Calculated properties

Q: What does perturbation theory (r2SCAN) give for SnYNaTe3 (space group Imm2) (temperature: 600, bands: hse06, carriers: holes, doping: 19)?
A: The clamped-ion permittivity ε_∞ used for AMSET transport calculations is 11.4.

Q: What does Boltzmann equation in r2SCAN+rVV10 give for AuSi2P3 (space group Cc) (temperature: 300)?
A: The average lattice thermal conductivity at 300 K from the Boltzmann transport equation with r2SCAN is 7.01 W/mK, the smallest principal value of the lattice thermal conductivity tensor at 300 K from the Boltzmann transport equation with r²SCAN is 6.13 W/mK, the κ_L,max/κ_L,min at 300 K (r2SCAN, BTE) is 1.27, the mean fractional phonon linewidth at T = 300 K from r²SCAN Boltzmann transport calculations is 1.09 % and the r2SCAN BTE coherent share of κ_lat at 300 K is 1.90 %.

Q: What does r2SCAN+rVV10 give for the AgTe4(1 0 -1) surface (space group C2)?
A: The surface energy is 0.35 J m-2.

Task: estimate the r2SCAN meta-GGA result for the (100) surface of Cs3KGe (space group I-43m).
Answer: surface energy 0.08 J m-2